amorphous Ga2O3, O atom (bonded to 3 Ga at 1.86 to 1.95 Å), defect-free, quenched sample 7 / LAK on r²SCAN geometries (remark: such values missed their lab check; a learned potential made the glass) / quadrupole coupling C_Q of ¹⁷O: 4.83 MHz
a bilayer of MoSiGeN4 (N-Si-N-Mo-N-Ge-N from the bottom) on MoSi2N4 in AbBcBbA AcCbCcA stacking, sites lettered from the bottom, anions in capitals, strained to a common lattice / HSE06-D3(BJ) on r²SCAN+rVV10 geometries (remark: not checked against measurements) / electrostatic potential step (vacuum above minus below): -587.2 mV
amorphous SiO2 surface with 4.1 fluorine atoms per square nanometer, etch step (*O)3SiF + CH3F(g) → (*O)2SiF2 + *OCH3 (CH3F breaking the Si-O back bond), at the silicon atom that originally has one 1.56 Å Si-F bond and 1.61, 1.62 and 1.64 Å Si-O bonds, losing the 1.61 Å bond, 1.45 nm² per cell / r²SCAN+rVV10 (remark: one edge is a state of the slab's back; one patch of a glass that a learned potential made; one site of one small amorphous model; the surface is metastable, as it has a lower form) / highest occupied level of the slab (before the step, relative to vacuum): -8.84 eV / lowest unoccupied level of the slab (before the step, relative to vacuum): -2.35 eV
Si(100)-(2×1), with one H on each dimer atom, etch step (*Si)2(*SiH)SiH + H2O(g) + H2O(g) → (*Si)2SiH(OH) + *SiH2 + H2O(g) (H2O breaking the Si-Si dimer bond, with a second H2O as the proton's relay), 1.18 nm² cell / HSE06-D3(BJ)//r²SCAN+rVV10 (remark: not checked against measurements) / co-adsorption energy of both molecules before reaction (negative if bound): -0.59 eV
rock salt AlN with Ca on 12.5% of the cation sites and compensating vacancies on 4.17% of the N sites, stress-free, one quasi-random Al42Ca6N46 cell / r2SCAN (remark: the same calculation in r2SCAN+rVV10 missed its lab check) / energy relative to the wurtzite phase: 332.9 meV per formula unit
amorphous ternary oxide containing indium and gallium in a mole ratio of 2 to 1, In atom (bonded to 6 O; 3.62 Å from the defect) at interstitial H (charge -1; as H on metal; nearest metals In at 1.8 Å, In at 2.0 Å, In at 3.0 Å, In at 3.4 Å and Ga at 3.5 Å) / HSE06 on r²SCAN geometries (remark: such values missed their lab check, which had only other elements; a learned potential made the glass; usually not the lowest form at this charge; includes a lasting rearrangement of the glass) / quadrupole coupling C_Q of ¹¹⁵In: -183 MHz
a-InGaZnO4 (6.9 OH/nm²), Al atom (in C2H5Al; bonded to C, and to 3 O of the surface) of the adsorbed product of the step O-H* + O-AlEt2* → (O)2AlEt* + C2H6 (earlier: AlEt3 monomer binds at O-H and loses Et as C2H6), coverage 0.86 × 10¹⁴ cm⁻² / PBEsol ΔSCF on r²SCAN+rVV10 geometries (remark: its lab check passed, but had no case like this; one small patch, and a learned potential made the glass; the surface is metastable, as it has a lower form; its calibration, in a metal, may not carry over; the product may have lower forms) / core-level Al 2p3/2 binding energy (from the vacuum level of the adsorbate-free surface, calibrated to one measured line): 77.87 eV
Si-N cleavage by F⁻(aq) + NH4⁺(aq) in Si(NHSiH3)F2-NHSiH3 (SiN cluster model), associative reaction path, 1 M etchant as a preformed complex, 3 added explicit waters / ωB97M-V/SMD//B3LYP-D4 (remark: this method missed its lab check) / Gibbs energy of the third intermediate relative to the separated reactants (adduct, 25 °C): 21.3 kJ/mol / Gibbs energy of the fourth transition state relative to the separated reactants (Si-N breaks, 25 °C): 34.0 kJ/mol / Gibbs energy of the product complex relative to the separated reactants (25 °C): -36.5 kJ/mol
Al2O3 film on (0001)-oriented 4H-SiC, Al atom (bonded to 2 O at 1.77 to 1.78 Å and 1 C at 1.97 Å; 1.9 Å from the defect's centre; 1.1 Å into the amorphous Al2O3 from the interface at the C face (000-1) of 4H-SiC) at an O vacancy (charge 0; 1.8 Å into the amorphous Al2O3 from the interface at the C face (000-1) of 4H-SiC) in a stack / PBEsol ΔSCF on HSE06 geometries (remark: atoms' shifts narrowly missed their lab check; one small model of the interface; the frozen core made Al's shifts 12% off in test molecules) / core-level Al 2p binding-energy shift (relative to the same atom without the defect): -0.33 eV / initial-state part of the Al 2p shift (relative to the same atom without the defect): 0.21 eV / final-state (screening) part of the Al 2p shift (relative to the same atom without the defect): -0.54 eV
HfZrO4 (No. 7), V_O–Y_Hf pair, polar orthorhombic phase, Hf and Zr in alternate (001) planes, charge 0, spin 1/2, on the O site with 2 Hf and 1 Zr at a mean 2.11 Å, about C1 symmetry, nucleus: O with 2 Hf at 2.08 to 2.34 Å and 2 Zr at 2.17 to 2.22 Å, 2.22 Å from the atom with the most spin / r²SCAN on HSE06 geometries / net spin on the atom (in its Voronoi cell): 0.070 electrons
AlMe2(OiPr) adsorbed on bare monoclinic HfO2(001), intact molecule, surface coverage 0.95 nm^-2 / rev-vdW-DF2//r²SCAN+rVV10 (remark: not checked against measurements; counts from the monomer, though the vapour can be largely dimers; the surface is metastable, as it has a lower form; at best metastable, as a reacted form is lower in r2SCAN+rVV10; a bond of the surface opens) / adsorption energy (negative if bound): -3.58 eV
reactant complex of the gas-phase abstraction Ir(acac)3 + H → Ir(CH3C(O)CHC(CH2)O)(acac)2 + H2, doublet; acac: acetylacetonate / ωB97X-D3(BJ) / C-H distance (bond that the reaction breaks): 1.10 Å / C-H Mayer bond order (bond that the reaction breaks): 0.95 / H-H distance (bond that the reaction forms): 3.53 Å / H-H Mayer bond order (bond that the reaction forms): 0.00